According to r²SCAN+rVV10, the reaction Ga(CH3)3(g) → Ga(CH3)2* + CH3* (dissociative adsorption) at the two atoms of one dimer (bare Si and bare Si) on otherwise chlorine-terminated Si(001)-2×1 surface (2.36 nm² cell) has a length of the newly formed Ga–Si bond in the product of 2.45 angstrom and a length of the newly formed C–Si bond in the product of 1.88 angstrom.